Calculated properties

Within vdW-DF-cx, AlB2-type MgB$_{2}$ (#191) is found to have a D(E) averaged from about 0.4 eV below to about 0.4 eV above E$_{F}$ of 0.219 states/eV per atom. Within WC, the neutral V$_{Ir}$ defect (next to 8 Ir and 4 Rh) in Ir-Rh compound Ir$_{3}$Rh$_{2}$ (#139) (cell size N$_{atoms}$ = 25) is found to have a D(E) averaged from about 0.4 eV below to about 0.4 eV above E$_{F}$ of 1.127 states/eV per atom. Within r²SCAN+rVV10, the neutral V$_{Ni}$ defect (site 2 of 5) in La-Sc-Ni compound LaScNi$_{10}$ (#47) (cell size N$_{atoms}$ = 24) is found to have a D(E) averaged from about 0.4 eV below to about 0.4 eV above E$_{F}$ of 0.905 states/eV per atom, a near-E$_{F}$ spin polarization of -50.38 %, a M$_{tot}$ per cell of 7.033 μ_B and a largest local spin magnetic moment μ$_{spin}$ of 0.595 μ_B. the Zr-Ru-Rh compound Zr$_{3}$RuRh$_{2}$ (#164) was studied in PBEsol, where its D(E) averaged from about 0.4 eV below to about 0.4 eV above E$_{F}$ equals 0.857 states/eV per atom. Within LDA, Hf substituting for Zr (6-fold site) in Sc2Zr3C4 (C2/m) (1 in 9) is found to have a D(E) averaged from about 0.4 eV below to about 0.4 eV above E$_{F}$ of 0.401 states/eV per atom. Within PBEsol, Ag substituting for Pd (site 2 of 3) in La2ScPd4Sb3 (P-4m2) (25% Ag) is found to have a D(E) averaged from about 0.4 eV below to about 0.4 eV above E$_{F}$ of 0.483 states/eV per atom. the Hf-Zr-Ir compound Hf$_{2}$ZrIr$_{9}$ (#123) was studied in LDA, where its D(E) averaged from about 0.4 eV below to about 0.4 eV above E$_{F}$ equals 0.750 states/eV per atom. Within AM05, the neutral Ta$_{W}$ defect (next to 4 Ta, 1 V and 9 W) in Ta-V-W compound TaVW$_{4}$ (#123) (cell size N$_{atoms}$ = 24) is found to have a D(E) averaged from about 0.4 eV below to about 0.4 eV above E$_{F}$ of 0.555 states/eV per atom. The Ni$_{Zn}$ defect (next to 4 Au and 4 Rh) in Rh-Au-Zn compound Rh$_{3}$AuZn$_{4}$ (#47) (site fraction 1/16) was studied in WC, where its D(E) averaged from about 0.4 eV below to about 0.4 eV above E$_{F}$ equals 0.519 states/eV per atom. The B$_{Fe}$ defect (site 1 of 2) in Fe$_{3}$O$_{4}$ (iron oxide) (#38) (site fraction 1/18) was studied in PBEsol (remark: doubtful: it relaxed to a cell whose proportions differ from the given one's by over 8%), where its D(E) averaged from about 0.4 eV below to about 0.4 eV above E$_{F}$ equals 0.669 states/eV per atom, its near-E$_{F}$ spin polarization equals -5.00 %, its M$_{tot}$ per cell equals 4.021 μ_B and its largest local spin magnetic moment μ$_{spin}$ equals 3.561 μ_B. Within HSE06, the Ir-Co-Al compound Ir$_{2}$CoAl$_{4}$ (#166) is found to have a D(E) averaged from about 0.4 eV below to about 0.4 eV above E$_{F}$ of 0.392 states/eV per atom. The neutral N$_{i}$ defect in Sr-Pd-Ag compound Sr$_{5}$Pd$_{2}$Ag (#69) (cell size N$_{atoms}$ = 32) was studied in PBEsol (remark: doubtful: it relaxed to a cell whose proportions differ from the given one's by over 8%), where its D(E) averaged from about 0.4 eV below to about 0.4 eV above E$_{F}$ equals 0.555 states/eV per atom. tetragonal ErNi2P2 (No. 139) was studied in r2SCAN, where its D(E) averaged from about 0.4 eV below to about 0.4 eV above E$_{F}$ equals 0.734 states/eV per atom, its near-E$_{F}$ spin polarization equals -56.50 % and its largest local spin magnetic moment μ$_{spin}$ equals 2.775 μ_B. PuOF (#129) was studied in MS-B86bl (remark: doubtful), where its D(E) averaged from about 0.4 eV below to about 0.4 eV above E$_{F}$ equals 1.407 states/eV per atom and its near-E$_{F}$ spin polarization equals 100 %. A neutral Bi vacancy (site 2 of 3) in Cu2Bi5O12 (C2/m) (38-atom cell) was studied in HSE06, where its D(E) averaged from about 0.4 eV below to about 0.4 eV above E$_{F}$ equals 0.057 states/eV per atom, its near-E$_{F}$ spin polarization equals 3.02 %, its M$_{tot}$ per cell equals 7 μ_B and its largest local spin magnetic moment μ$_{spin}$ equals 1.058 μ_B. the Ta-Cr-Rh compound Ta$_{4}$CrRh (#10) was studied in r2SCAN, where its D(E) averaged from about 0.4 eV below to about 0.4 eV above E$_{F}$ equals 0.595 states/eV per atom. Within optB86b-vdW, the Sc-Rh-Ga compound Sc$_{2}$RhGa$_{8}$ (#65) is found to have a D(E) averaged from about 0.4 eV below to about 0.4 eV above E$_{F}$ of 0.335 states/eV per atom. Within SOGGA, Sc3RuAl2 (P4/mmm) is found to have a D(E) averaged from about 0.4 eV below to about 0.4 eV above E$_{F}$ of 0.393 states/eV per atom. Within BEEF-vdW, the neutral V$_{N}$ defect (next to 5 Ti and 1 Zr) in ordered Zr$_{0.5}$Ti$_{1.5}$N (#38) (cell size N$_{atoms}$ = 24) is found to have a D(E) averaged from about 0.4 eV below to about 0.4 eV above E$_{F}$ of 0.667 states/eV per atom. The neutral V$_{Al}$ defect (12-fold site) in Y-Rh-Al compound YRhAl$_{5}$ (#123) (cell size N$_{atoms}$ = 56) was studied in r²SCAN+rVV10+SOC, where its D(E) averaged from about 0.4 eV below to about 0.4 eV above E$_{F}$ equals 0.271 states/eV per atom. Ti5Hf2C2N5 (P-1) was studied in r2SCAN, where its D(E) averaged from about 0.4 eV below to about 0.4 eV above E$_{F}$ equals 0.312 states/eV per atom. The Bi$_{Ge}$ defect (next to 2 Ge and 2 Si) in Sn$_{2}$SiGe$_{3}$ (#25) (site fraction 1/12) was studied in r2SCAN, where its D(E) averaged from about 0.4 eV below to about 0.4 eV above E$_{F}$ equals 0.186 states/eV per atom. Within HSE06, Ti$_{3}$MoC$_{4}$ (titanium molybdenum carbide) (#166) is found to have a D(E) averaged from about 0.4 eV below to about 0.4 eV above E$_{F}$ of 0.208 states/eV per atom. The neutral H$_{i}$ defect in Ca-Ir-Sn compound CaIrSn$_{3}$ (#107) (cell size N$_{atoms}$ = 25) was studied in r2SCAN, where its D(E) averaged from about 0.4 eV below to about 0.4 eV above E$_{F}$ equals 0.330 states/eV per atom. Within PBEsol, the Nb-W compound Nb$_{3}$W$_{2}$ (#12) is found to have a D(E) averaged from about 0.4 eV below to about 0.4 eV above E$_{F}$ of 0.807 states/eV per atom. NbVMo$_{2}$B$_{4}$ (niobium vanadium molybdenum boride) (#38) was studied in HSE12s, where its D(E) averaged from about 0.4 eV below to about 0.4 eV above E$_{F}$ equals 0.333 states/eV per atom. Within LDA, LiCa$_{2}$Y$_{3}$S$_{6}$ (lithium calcium yttrium sulfide) (#12) is found to have a D(E) averaged from about 0.4 eV below to about 0.4 eV above E$_{F}$ of 0.303 states/eV per atom. Within r²SCAN+rVV10, Ba4LaRu3O12 (C2/m) is found to have a D(E) averaged from about 0.4 eV below to about 0.4 eV above E$_{F}$ of 0.315 states/eV per atom, a near-E$_{F}$ spin polarization of -31.50 % and a largest local spin magnetic moment μ$_{spin}$ of 1.399 μ_B. The neutral V$_{Ga}$ defect in La-Ga-Al compound La$_{5}$GaAl$_{2}$ (#140) (cell size N$_{atoms}$ = 32) was studied in r²SCAN+SOC, where its D(E) averaged from about 0.4 eV below to about 0.4 eV above E$_{F}$ equals 0.950 states/eV per atom. The P$_{O}$ defect in NaPt$_{3}$O$_{4}$ (sodium platinum oxide) (#223) (site fraction 1/16) was studied in vdW-DF-cx, where its D(E) averaged from about 0.4 eV below to about 0.4 eV above E$_{F}$ equals 0.294 states/eV per atom. Sr4RuO6 (R-3c) was studied in MVS, where its D(E) averaged from about 0.4 eV below to about 0.4 eV above E$_{F}$ equals 0.222 states/eV per atom, its near-E$_{F}$ spin polarization equals -99.93 % and its largest local spin magnetic moment μ$_{spin}$ equals 1.540 μ_B. A neutral Pd vacancy in Hf4PdCu (P4/mmm) (54-atom cell) was studied in MS-PBEl, where its D(E) averaged from about 0.4 eV below to about 0.4 eV above E$_{F}$ equals 0.652 states/eV per atom.